DFT results

interstitial H near the interface of GeO2 on Ge(001), 2.5 Å into the Ge from interface 2, bonded to 1 O at charge +1, bonded to 1 Ge at charge -1 by HISS (remark: one site in one model; includes a wider rearrangement of the stack; not converged with the cell's size; its depth differs with its charge; the same calculation in HSE06 missed its lab check) → (+1/-1) charge transition level above the Ge VBM 0.53 eV
Ge dangling bond (backed by three Ge) with added OH near the HfO2/Ge(001) interface, in the germanium layer, 0.6 Å away from interface 2 with HfO2, bottom (001) face by r²SCAN (remark: one site in one model; one charge is only metastable; a lower structure may be missing; the passivant also bonds to other atoms; a nearby site is lower; a lower state of another sort isn't counted; its depth differs with its charge; the same calculation in HSE06 missed its lab check) → (0/-1) charge transition level above the Ge VBM 1.36 eV
Ge vacancy near the SiO2/Ge(001) interface, depth 3.4 Å in Ge (interface 1), site coordinated by 4 Ge by HISS (remark: one site in one model; a nearby site is lower; a lower state of another sort isn't counted; not converged with the cell's size; the same calculation in HSE06 missed its lab check) → (0/-1) charge transition level above the Ge VBM 0.15 eV